Calculated properties

According to PBE, Mg₄PtAu (space group I4/mcm, No. 140) has a formation energy of -0.54 eV/atom. At the r2SCAN level, Mn₅FeGa₂ (space group P4̄m2, No. 115) shows a formation energy of -0.14 eV/atom. According to PBE, ThMoB₄ (space group Cmmm, No. 65) has a formation energy of -0.58 eV/atom. According to r2SCAN, ThHfTa2C4 (space group R-3m) (no spin) has a formation energy of -0.70 eV/atom. At the optB86b-vdW level, LiAuI4 (space group P21/c) shows a formation energy of -0.43 eV/atom. At the r2SCAN level, uranium borocarbide (space group Cmcm, No. 63) shows a formation energy of -0.52 eV/atom. According to r2SCAN, In2Al3F15 (space group P-6m2) has a formation energy of -3.35 eV/atom. At the PBE0 level, Mg2B2O5 (space group P21/c) shows a formation energy of -2.74 eV/atom. At the r2SCAN level, VGa (space group I4₁/amd, No. 141) shows a formation energy of -0.20 eV/atom. According to r2SCAN, Ca₆NiZnSn (space group Immm, No. 71) has a formation energy of -0.29 eV/atom. According to r2SCAN+rVV10, barium hexafluorozirconate (space group Cmme, No. 67) has a formation energy of -4.20 eV/atom. At the PBE level, Ni₂Mn₅O₁₂ (space group P1̄, No. 2) shows a formation energy of -1.47 eV/atom. At the r2SCAN+rVV10 level, In₂Nb₃S₆ (space group R32, No. 155) shows a formation energy of -1.11 eV/atom. According to r2SCAN, LaRh2O6 (space group P-31m) has a formation energy of -1.64 eV/atom. At the r2SCAN+rVV10 level, BaPdCl4 (space group I4/mcm) shows a formation energy of -1.82 eV/atom. According to PBE, Ti3GaB2 (space group P2/m) has a formation energy of -0.67 eV/atom. At the r2SCAN level, Rb₂CoO₃ (space group C2/m, No. 12) shows a formation energy of -1.45 eV/atom. At the r2SCAN level, potassium borohydride (space group Pm3̄n, No. 223) shows a formation energy of -0.43 eV/atom. Measurements on KBH4 (Fm-3m) find a formation enthalpy of -227.4 kJ/mol, or -0.3928 eV/atom (298 K). At the PBE level, gadolinium oxybromide (space group Pmmn, No. 59) shows a formation energy of -2.84 eV/atom. At the r2SCAN+rVV10 level, Cs₃FeBr₅ (space group I4/mcm, No. 140) shows a formation energy of -1.63 eV/atom. According to r2SCAN, NaBeBr₃ (space group C2, No. 5) has a formation energy of -1.39 eV/atom. At the r2SCAN+U level, NiCl2 (space group P63mc) shows a formation energy of -1.04 eV/atom. Measurements on NiCl2 (R-3m) find a formation enthalpy of -305.3 kJ/mol (298 K). According to r2SCAN, CoMnO₄ (space group P4̄2₁m, No. 113) has a formation energy of -1.54 eV/atom. At the r2SCAN level, Y3Si5 (space group P-62m) shows a formation energy of -0.70 eV/atom. At the r2SCAN+rVV10 level, K3Cu3AlF12 (space group R-3m) shows a formation energy of -2.32 eV/atom. At the r2SCAN level, MnNiSb (space group P6₃/mmc, No. 194) shows a formation energy of -0.11 eV/atom. According to r2SCAN+rVV10, ordered Mg₀.₇₅Cd₀.₂₅S (space group P4̄3m, No. 215) has a formation energy of -1.43 eV/atom. At the r2SCAN+rVV10 level, Cs₂NaMn₃P₃ (space group P4/nmm, No. 129) shows a formation energy of -0.69 eV/atom. According to PBE, K2PtCl6-type rubidium hexachloroplumbate has a formation energy of -1.35 eV/atom. When it is measured, the formation enthalpy is -1293 kJ/mol (single crystal, 298 K). At the r2SCAN level, Hf₄Ta₂N₅ (space group R3̄m, No. 166) shows a formation energy of -1.60 eV/atom. At the r2SCAN+U level, Ba4CeMn3O12 (space group R-3m) shows a formation energy of -2.80 eV/atom. According to PBE, ThAsO (space group P4/nmm, No. 129) has a formation energy of -2.27 eV/atom.